First-principles data

Formula & Theory & Remark & Result \\
\hline
amorphous ZrO$_2$ covered by Ni$_3$Co & DFT (r2SCAN) & a learned potential made the glass; this method failed a lab check: effective work function on HfO₂ & EWF 4.380 eV \\
P4/nmm BiOF(001) on F-43m TiNiSn(100) & r²SCAN+rVV10 with HSE06 band edges & - & band offset VBM(BiOF) − VBM(TiNiSn) -2.84 eV \\
GaAs/GaAs$_{0.75}$P$_{0.1875}$Sb$_{0.0625}$ interface on GaAs(001) & HSE06 + SOC & - & band offset CBM(GaAs$_{0.75}$P$_{0.1875}$Sb$_{0.0625}$) − CBM(GaAs) 0.050 eV; band offset VBM(GaAs) − VBM(GaAs$_{0.75}$P$_{0.1875}$Sb$_{0.0625}$) -0.023 eV; calculated band gap E$_g$ of GaAs 1.304 eV; calculated band gap E$_g$ of GaAs$_{0.75}$P$_{0.1875}$Sb$_{0.0625}$ 1.331 eV \\
TiO$_2$ (112) [I4$_1$/amd] with a VNi$_3$ (001) overlayer & r²SCAN+rVV10 & - & shortest interatomic distance across the interface 1.81 angstrom; interface dipole -0.62 eV \\
P6/mmm SrAg5(0001) on P-3m1 La2O3(0001) & r²SCAN+rVV10 with HSE06 band edges & this method failed a lab check: a barrier's change between two metals on one substrate & φ$_{Bn}$ 1.72 eV; φ$_{Bp}$ 3.55 eV \\
NbAu2 on SiGe(001) & DFT (r2SCAN) & - & interfacial energy 0.95 J m-2 \\
amorphous ZrO$_2$ covered by largely disordered MoTl, with 7 O/nm² at the interface & DFT (r2SCAN) & a learned potential made the glass; this method failed its lab check & EWF 4.654 eV \\
largely disordered PbTi on amorphous Al2O3 & r²SCAN with HSE06 band edges & a learned potential made the glass; doubtful & φ$_{Bp}$ 4.778 eV \\
Fd-3m C(100) on P4/nmm LaOF(001) & r²SCAN+rVV10 & - & shortest interatomic distance across the interface 1.50 angstrom \\
amorphous HfO$_2$ covered by largely disordered Ta$_3$Ba & DFT (r2SCAN) & a learned potential made the glass & electrode work function (WF) after interface cleavage 2.559 eV; unrelaxed W$_{sep}$ 3.484 J m-2 \\
SrTa$_2$O$_6$ (100) with a TiAlN$_2$ (001) [rock salt (100)] overlayer & r²SCAN+rVV10 & - & shortest interatomic distance across the interface 1.83 angstrom; interface dipole -0.25 eV \\
NbCr$_2$ contact on ZnO (10-10) & r²SCAN with HSE06 band edges & this method failed its lab check & φ$_{Bn}$ -0.13 eV; φ$_{Bp}$ 2.63 eV \\
amorphous Al$_2$O$_3$ covered by crystalline MoNi, with 7 O/nm² at the interface & DFT (r2SCAN) & a learned potential made the glass & electrode work function (WF) after interface cleavage 5.137 eV; unrelaxed W$_{sep}$ 2.085 J m-2 \\
Pt (111) bonded to LiYF$_4$ (101) (scheelite type) & r²SCAN+rVV10 & - & equilibrium interface separation d$_{eq}$ 2.28 angstrom \\
Cu(001) on V2O5(001) (shcherbinaite structure) & r²SCAN+rVV10 & this method failed a lab check: a work of adhesion's change between two substrates & interface separation energy 1.06 J m-2; adhesion energy W$_{ad}$ (capped at twice the metal's surface energy) 1.06 J m-2; equilibrium wetting angle θ$_{eq}$ 118 deg \\
Cu$_3$Au (111) bonded to BaSO$_4$ (100) (baryte type) & r²SCAN+rVV10 & this method failed a lab check: a work of adhesion's change between two substrates & interface separation energy 0.46 J m-2; adhesion energy W$_{ad}$ (capped at twice the metal's surface energy) 0.46 J m-2; equilibrium wetting angle θ$_{eq}$ 136 deg \\